Calculated properties

Formula, Symmetry, Theory, Remark, Mixing energy relative to RuAl and RuGe in the Pm-3m structure [meV/atom]
Ru2AlGe, "P4/mmm, tetragonal", LAK, doubtful: the cell and its end members may not have kept one structure, -55.06